{"formula": "Ge", "case": "substitutional Cu (CuGe), at the measured lattice, charge -2, spin 1/2, about Cs symmetry, nucleus: Ge with 4 Ge at 2.45 Å, 4.09 Å from the atom with the most spin, mean of 3 alike", "xc": "HSE06", "remark": "probably depends on the cell's size; sensitive to the k-mesh; the isotropic part lacks core polarization", "isotropic ⁷³Ge hyperfine constant [MHz]": -4.59, "⁷³Ge dipolar hyperfine constant T (A∥ = a_iso + 2T) [MHz]": -1.20}